{"formula": "film of BP(100) (F-43m) on BaS(100) (Fm-3m)", "xc": "r2SCAN+rVV10 with HSE06 band edges", "valence offset (film less substrate) [eV]": 2.09, "conduction offset (film less substrate) [eV]": 0.97}
{"formula": "film of ScVO4(110) (I41/amd) on PbS(100) (Fm-3m)", "xc": "r2SCAN+rVV10 with HSE06 band edges", "valence offset (film less substrate) [eV]": -3.93}
{"formula": "film of MoS2(0001) (P63/mmc) on Nb2O5(100) (C2/c)", "xc": "r2SCAN+rVV10 with HSE06 band edges", "valence offset (film less substrate) [eV]": 2.72, "conduction offset (film less substrate) [eV]": 0.06}
{"formula": "F-43m GaAs(110) on I-42d ZnSiAs2(110)", "xc": "r2SCAN+rVV10 with dielectric-dependent hybrid r2SCAN band edges", "remark": "not checked against measurements", "valence offset (film less substrate) [eV]": 0.13, "conduction offset (film less substrate) [eV]": -0.29}
{"formula": "film of Na2Te(110) (Fm-3m) on BaTiO3(110) (P4mm)", "xc": "r2SCAN+rVV10 with HSE06 band edges", "valence offset (film less substrate) [eV]": 1.89, "conduction offset (film less substrate) [eV]": 1.33}
{"formula": "film of SrTiO3(110) (Pm-3m) on InGaO3(11-20) (P63/mmc)", "xc": "r2SCAN+rVV10 with HSE06 band edges", "valence offset (film less substrate) [eV]": 0.76, "conduction offset (film less substrate) [eV]": 0.80}
{"formula": "film of CdS(10-10) (P63mc) on ZnTe(100) (F-43m)", "xc": "r2SCAN+rVV10 with HSE06 band edges", "valence offset (film less substrate) [eV]": -1.13, "conduction offset (film less substrate) [eV]": -0.97}
{"formula": "film of Lu2O3(100) (Ia-3) on NiSi3P4(100) (I-42m)", "xc": "r2SCAN+rVV10 with HSE06 band edges", "valence offset (film less substrate) [eV]": -2.71, "conduction offset (film less substrate) [eV]": 2.10}
{"formula": "F-43m InP(110) on Fm-3m Cs2PbCl6(110)", "xc": "r2SCAN+rVV10 with HSE06 band edges", "valence offset (film less substrate) [eV]": 2.14, "conduction offset (film less substrate) [eV]": 1.10}
{"formula": "F-43m CuI(100) on I-42d MgSiAs2(001), fit 2", "xc": "r2SCAN+rVV10", "remark": "not checked against measurements", "valence offset (film less substrate) [eV]": 1.13, "conduction offset (film less substrate) [eV]": 1.22}
{"formula": "film of BeS(100) (F-43m) on Ca2V2O7(100) (P-1)", "xc": "r2SCAN+rVV10 with HSE06 band edges", "valence offset (film less substrate) [eV]": 2.43, "conduction offset (film less substrate) [eV]": 2.00}
{"formula": "film of Cu2CdSnTe4(001) (I-42m) on BN(0001) (P63/mmc)", "xc": "r2SCAN+rVV10 with HSE06 band edges", "valence offset (film less substrate) [eV]": 1.96, "conduction offset (film less substrate) [eV]": -3.04}
{"formula": "film of AlInAs2(001) (P-4m2) [zincblende (100)] on LiCl(100) (Fm-3m)", "xc": "r2SCAN+rVV10 with HSE06 band edges", "valence offset (film less substrate) [eV]": 3.68, "conduction offset (film less substrate) [eV]": -2.82}
{"formula": "film of Dy2O3(110) (Ia-3) on SiGe(110) (F-43m)", "xc": "r2SCAN+rVV10 with HSE06 band edges", "remark": "4f levels left out", "valence offset (film less substrate) [eV]": -4.02, "conduction offset (film less substrate) [eV]": 0.47}
{"formula": "film of AlInAs2(001) (P-4m2) [zincblende (100)] on CdSnAs2(100) (I-42d), coincidence cell 4", "xc": "r2SCAN+rVV10 with dielectric-dependent hybrid r2SCAN band edges", "remark": "not checked against measurements", "valence offset (film less substrate) [eV]": -0.37, "conduction offset (film less substrate) [eV]": 1.03}
{"formula": "Fd-3m MgSc2S4(110) on F-43m CdS(110)", "xc": "r2SCAN+rVV10 with HSE06 band edges", "valence offset (film less substrate) [eV]": 0.38, "conduction offset (film less substrate) [eV]": 0.88}